Task: estimate the DFT-r2SCAN result for an isolated [111] wire in vacuum, 0.6 nm in diameter, of molybdenum (Im-3m) (5 atoms per repeat, in a competing spin state with moments of up to 0.13 μB that sum to 0.2 μB).
Answer: energy above the non-magnetic state per 5-atom cell -0.001 eV